DFT results

Q: What does r2SCAN meta-GGA give for BiTi4Hf4AsSb2 in No. 38?
A: The calculated density is 10.05 g/cc, the average nearest-neighbor distance ⟨dNN⟩ is 2.794 Å, the unit-cell parameter a is 5.576 Å, the b lattice parameter is 5.575 Å, the lattice constant c is 15.24 Å and the average bond length from Bi to its 9 closest atoms is 2.864 Å.

Task: estimate the r2SCAN+rVV10 result for Sn2SSe3 in P-1 (remark: doubtful).
Answer: hole conductivity effective mass (directional harmonic mean) 1.137 m0

Measurements on TiS (P63/mmc) find a formation enthalpy of -271.96 kJ/mol (NiAs type, 298 K).
Q: What does r2SCAN meta-GGA give for TiS in P63/mmc?
A: The E_f is -1.59 eV/atom.

Task: estimate the MACE-MPA-0 (machine-learned potential) result for Zn2PdHf in No. 216.
Answer: V/N 16.3 Å³ per atom

Task: estimate the PET-OMat-S (machine-learned potential) result for Zn2SnCdTe4 in No. 82 (-0.75% uniaxial strain along [001]).
Answer: V/N 35.1 Å³ per atom

Task: estimate the DFT (PBEsol) result for AuKCs3I2Cl in No. 6.
Answer: E_f -1.35 eV/atom

Q: What does PET-MAD-S 1.6 (machine-learned potential) give for Zr3N2 in R-3m (+1.2% uniaxial strain along [1-100])?
A: The V/N is 15.1 Å³ per atom.

Q: What does r2SCANh give for Li3SeH in Pm-3m?
A: The V/N is 12.1 Å³ per atom.